With DFT-LDA, we obtain for monoclinic Sr₂PdPtAs₂ (#7) a density of states within about 0.4 eV of the Fermi level of 0.424 states/eV per atom. With TASK, we obtain for W2V2SSe7 (P3m1) (on the lattice of W2Mo2SSe7) a density of states within about 0.4 eV of the Fermi level of 0.139 states/eV per atom, a spin polarisation near the Fermi level of 40.99 % and a largest spin moment on one atom of 1.335 μB. Calculations on orthorhombic Eu₂NiPdZn₂Al₄ (#38) with WC yield a density of states within about 0.4 eV of the Fermi level of 1.644 states/eV per atom, a spin polarisation near the Fermi level of 65.92 % and a largest spin moment on one atom of 6.613 μB. Calculations on orthorhombic Ta₂TiAl₉ (#69) with HSE06 hybrid DFT yield a density of states within about 0.4 eV of the Fermi level of 0.213 states/eV per atom. With TM, we obtain for Ag10InSn (C2/m) (+3% biaxial strain in the (001) plane) a density of states within about 0.4 eV of the Fermi level of 0.271 states/eV per atom. Calculations on W8AlGa3 (Immm) with r2SCAN meta-GGA (remark: doubtful: the average over energy may be far from the value at the Fermi level itself, and can even change the other way) yield a density of states within about 0.4 eV of the Fermi level of 0.611 states/eV per atom. With TASK, we obtain for Ge3Sn4 (R3m) a density of states within about 0.4 eV of the Fermi level of 0.051 states/eV per atom. Calculations on AlB2-type MnB₂ (shear strain of +3.38% between the [0001] and [112̄0] directions) with HSE06 hybrid DFT yield a density of states within about 0.4 eV of the Fermi level of 0.086 states/eV per atom, a highest zone-centre vibration of the computed cell of 926.1 cm⁻¹, an energy relative to the unstrained cell of 3.346 meV/atom and a shear stress of 3.854 GPa. Calculations on CoRh3Si8 (Pm-3m) with MS-B86bl yield a density of states within about 0.4 eV of the Fermi level of 0.310 states/eV per atom. With mBEEF, we obtain for monoclinic La₆Sb₃Se₂S (#12) a density of states within about 0.4 eV of the Fermi level of 0.497 states/eV per atom. With LDA (VWN), we obtain for tetragonal ordered Sc₂Hf₀.₅Ti₀.₅In₃ (#139) (+2.25% equibiaxial strain in (001)) a density of states within about 0.4 eV of the Fermi level of 0.937 states/eV per atom and a largest spin moment on one atom of 0.000 μB. With r2SCAN meta-GGA, we obtain for orthorhombic Ca₃Mg₄Ag₂La₃ (#44) a density of states within about 0.4 eV of the Fermi level of 0.787 states/eV per atom, a shear modulus (Hill average) of 19.04 GPa, a Young's modulus (Hill average) of 48.45 GPa, a highest zone-centre vibration of the computed cell of 224.3 cm⁻¹, an energy of mixing from CaMg2La and CaAg2La in the Fm-3m structure of 30.96 meV/atom and a Poisson's ratio (Hill average) of 0.273.